Simulation summary

Crystal & Theory & Remark & Result \\
\hline
amorphous Hf38Zr29La21Al12 oxide & r²SCAN+rVV10 & a learned potential made the glass & mass density 6.904 g cm⁻³; E 119 GPa; average cation coordination number 6.30; average bond length 2.184 Å; formation energy E_f -3.67 eV/atom \\
amorphous Sn51Ga27Si12Zn10 oxide & r²SCAN+rVV10 & a learned potential made the glass & mass density 5.696 g cm⁻³; E 122 GPa; average cation coordination number 5.18; average bond length 1.983 Å; formation energy E_f -1.94 eV/atom \\
a-(HfO2)0.58(SiO2)0.29(TiO2)0.13 & r²SCAN+rVV10 & a learned potential made the glass & mass density 6.526 g cm⁻³; E 110 GPa; average cation coordination number 5.47; average bond length 1.979 Å; formation energy E_f -3.43 eV/atom \\
a-(TiO2)0.496(Nb2O5)0.233(Al2O3)0.226(Ta2O5)0.045 & r²SCAN+rVV10 & a learned potential made the glass & mass density 4.302 g cm⁻³; E 107 GPa; average cation coordination number 5.30; average bond length 1.912 Å; formation energy E_f -3.09 eV/atom \\
a-(SiO2)0.974(Y2O3)0.026 & DFT (r2SCAN) & a learned potential made the glass & εs 4.43 \\
a-Ge31Sb34Te35 & r²SCAN with HSE06's shift & a learned potential made the glass; this method failed a lab check: Tauc gap, between like materials & theoretical optical gap E_opt from Tauc extrapolation 0.397 eV \\
a-(Ta2O5)0.389(TiO2)0.347(ZrO2)0.264 & DFT (r2SCAN) & a learned potential made the glass & εs 21.7 \\
a-(Nb2O5)0.6(La2O3)0.4 & r²SCAN+rVV10 & a learned potential made the glass & mass density 5.263 g cm⁻³; E 71.2 GPa; average cation coordination number 6.44; average bond length 2.226 Å; formation energy E_f -3.25 eV/atom \\
amorphous Si9Te62Se29 & r²SCAN with HSE06's shift & a learned potential made the glass; this method failed a lab check: Tauc gap, between like materials & theoretical optical gap E_opt from Tauc extrapolation 0.683 eV \\
a-(ZrO2)0.64(TiO2)0.36 & r²SCAN with HSE06's shift & a learned potential made the glass & theoretical optical gap E_opt from Tauc extrapolation 4.32 eV; index of refraction (n) for 633 nm light 2.266 \\
a-Cu68N32 & DFT (r2SCAN) & a learned potential made the glass & mass density 5.951 g cm⁻³; mean coordination 8.11; average bond length 2.404 Å; formation energy E_f 0.451 eV/atom \\
a-In20Ge17Te6Se57 & r²SCAN with HSE06's shift & a learned potential made the glass & index of refraction (n) for 1550 nm light 2.806 \\
a-(Ta2O5)0.214(ZrO2)0.372(La2O3)0.166(SiO2)0.248 & r²SCAN+rVV10 & a learned potential made the glass & mass density 5.965 g cm⁻³; E 92.0 GPa; average cation coordination number 5.99; average bond length 2.137 Å; formation energy E_f -3.37 eV/atom \\
a-Ge45As8Te19Se28 & DFT (r2SCAN) & a learned potential made the glass & εs 21.0 \\
amorphous Ge49Ta27Pb14La10 oxide & r²SCAN with HSE06's shift & a learned potential made the glass & theoretical optical gap E_opt from Tauc extrapolation 4.56 eV; index of refraction (n) for 633 nm light 1.929 \\
a-(Al2O3)0.639(CaO)0.197(SiO2)0.164 & r²SCAN with HSE06's shift & a learned potential made the glass & theoretical optical gap E_opt from Tauc extrapolation 5.63 eV; index of refraction (n) for 633 nm light 1.668 \\